In4Al2P5Sb in Cm; r2SCAN meta-GGA; mean electron mass: 0.12 electron masses
KCu2NbSe4 in Ama2, at 1 GPa; DFT (PBE) (remark: doubtful); mean electron mass: 1.41 electron masses
ZrSi3O8 in P-4m2; r2SCAN meta-GGA; mean electron mass: 0.71 electron masses
Cu2InGaO4 in P-3m1; DFT (PBE); mean electron mass: 0.44 electron masses
Cu4ScGa3O8 in P-3m1; DFT (PBE); mean electron mass: 0.50 electron masses
K4OI2 in I4/mmm, (100) biaxial strain, ε = +2%; DFT (PBE) (remark: doubtful: the differences between the cells may be largely numerical noise or rounding); mean electron mass: 0.35 electron masses
CsSnClIBr in P4/mmm; DFT (PBE); mean electron mass: 0.12 electron masses
Mg2TiGeO6 in R3; DFT (PBE); mean electron mass: 1.40 electron masses